Calculated properties

DFT-PBEsol predicts that the (10-10) surface of MnCoS2 [P-3m1] (11.3 Å film) has a DOS near EF (about ±0.2 eV) of 0.629 states/eV per atom, a spin polarization P close to the Fermi level of 18.39 % and a maximum local spin moment of 2.510 μ_B.

DFT (LDA) gives GeSi₃ [Pmn2₁] a cell volume per atom of 20.1 Å3/atom.